Computed values

| crystal | symmetry | case | method | site-averaged isomer shift δIS (rel. to SmPd3 source) [mm/s] |
|---|---|---|---|---|
| Gd3Ga2 | I4/mcm | 155Gd Mössbauer spectrum | DFT (r2SCAN) | 0.31 |
| Al2Gd3 | P4_2/mnm | recoil-free γ-ray resonance absorption by gadolinium-155 | DFT (r2SCAN) | 0.32 |